At the ωB97X-D3(BJ) level, the gas-phase oxidative addition of H₂ to IrCl₃ to form IrH₂Cl₃ (remark: a species has a lower, rearranged form) shows a cleaved H-H bond distance in the product of 1.73 Å, a Mayer bond order of the broken H–H bond in the product of 0.06, a distance between the newly bonded Ir and H atoms in the product of 1.53 Å, an Ir–H Mayer bond order in the product (new bond) of 0.88 and a partial charge on the product's iridium atom (Hirshfeld scheme) of 0.30 e.
At the r2SCAN+rVV10 level, vacancy-compensated Ca-doped Pca2₁ Hf₀.₅Zr₀.₅O₂, Ca on 3.12% of cation sites and vacancies on 1.56% of O sites ((111) film, biaxial strain ε = +1%, one Zr₁₆Hf₁₅CaO₆₃ quasirandom cell, lowest-lying unconstrained +P to −P path found, 32 f.u.) (remark: not checked against measurements) shows a polarisation switching barrier of 36.2 meV per formula unit.
According to optB88-vdW//rev-vdW-DF2, the reaction Al(N(CH3)2)3F* → Al(N(CH3)2)2F* + N(CH3)2* on Al-terminated γ-TiAl(110) (remark: the same calculation in rev-vdW-DF2 missed its lab check) has a forward barrier Ea,fwd, referenced to the adsorbed reactant of 0.60 eV.
At the DFT-r2SCAN level, an interstitial Y atom (Yᵢ) in diamond cubic Si (Fd3̄m, cubic) (spin state with total moment 0 μB for defect charge +3 and 1 μB for defect charge +2) (remark: such values missed their lab check) shows a free-to-bound emission linewidth at 0 K (electron capture in charge state +3) of 0.09 eV.
According to a collision-limit estimate on PBE0-D3(BJ), the gas-phase reaction P(NH2)3 → P(NH2)2 + NH2 (remark: not checked against measurements) has an upper limit of log10 k∞ (k∞ in s⁻¹) at 200 °C of -17.9, an upper limit of log10 k∞ (k∞ in s⁻¹) at 300 °C of -11.5 and an upper limit of log10 k∞ (k∞ in s⁻¹) at 400 °C of -7.0.
At the ωB97M-V//ωB97X-D3(BJ) level, the gas-phase dissociation AlH2(NEtMe2)⁻ → AlH(NEtMe2)⁻ (as loosely held pieces) + H (remark: not checked against measurements) shows an E_diss at 0 K of 3.20 eV.
According to DFT-r2SCAN, a F–Al defect pair (F(N)–Al(Ga)) in hexagonal GaN (charge +2, atom: N with 1 Al at 1.85 Å and 3 Ga at 1.96 to 1.98 Å, 1.8 Å from the defect) has a net Bader charge on N in the ground state of -1.83 e and a Δq_Bader(N) relative to the pristine bulk of -0.22 e.
According to DD-RSH-CAM, Au replacing Ga (Au(Ga)) in β-Ga₂O₃ (C2/m, monoclinic) (at the 4i position with 6 O nearest neighbours at 2.00 Å on average) has a free-to-bound emission linewidth at 300 K (electron capture in charge state +1) of 0.74 eV.
According to r2SCAN+rVV10, one H2 molecule in SiO₂ glass (single-cell bottleneck in a ring containing 7 silicon and 7 oxygen atoms, center-to-nearest-atom distance 2.27 Å in the pristine glass, closest approach 2.11 Å between H and O, evaluated at the transition state) (remark: a learned potential made the glass) has a highest harmonic frequency of the guest (host atoms fixed) of 4480 cm-1, a 2nd highest guest harmonic frequency in the frozen-host approximation of 640 cm-1, a 3rd highest harmonic vibrational wavenumber of the guest in the rigid glass of 500 cm-1, a harmonic vibrational frequency of the guest's 4th highest mode with the glass atoms frozen of 300 cm-1 and a harmonic vibrational frequency of the guest's 5th highest mode with the glass atoms frozen of 200 cm-1.
According to harmonic transition-state theory on rev-vdW-DF2, the dissociation of adsorbed SiHCl into adsorbed SiCl and H on Mo(110) (remark: this method missed its lab check on barriers) has a log10 of the forward rate constant in s⁻¹ at 200 °C of 11.8, a log10 of the forward rate constant in s⁻¹ at 300 °C of 12.0, a log10 of the forward rate constant in s⁻¹ at 400 °C of 12.1 and a common logarithm of the rate constant of the back reaction in s⁻¹ per site, at 300 °C and unit coverages of 8.2.
According to HSE06-D3(BJ)//r2SCAN+rVV10, the reaction Mo(cht)(CO)3 → Mo(cht)(CO)2* + CO (Mo(cht)(CO)3 = tricarbonyl(cycloheptatriene)molybdenum) at a full inhibitor layer of acetylacetone (enol) (bound by Hacac + OH* → C5H7O2* + H2O; 3.6 per nm²) on a-Al₂O₃ with an OH site density of 7.2 sites/nm² (1.11 nm² periodic slab model) (remark: not checked against measurements; a surface atom is drawn up, over an unknown barrier; an unconfirmed saddle; one patch of a glass that a learned potential made; the slab has a lower form) has a TS energy relative to separated reactants of 2.12 eV, an activation barrier from the adsorbed state of 2.83 eV and a ΔETS, inhibited minus uninhibited surface, each at its best site of 1.85 eV.
At the r2SCAN + T-matrix and Boltzmann transport level, Hf replacing C (Hf(C)) in 4H-SiC (P6₃mc, hexagonal) (4H, C(h) site, q = +2, Hf off-site in an interstitial-vacancy-like geometry, no phonon-carrier scattering, n_def = 1e20 cm⁻³, isotropic average) (remark: this method missed its lab check on dopants that give free carriers) shows a κL (300 K, defect mass perturbation only) of 135 W/m-K.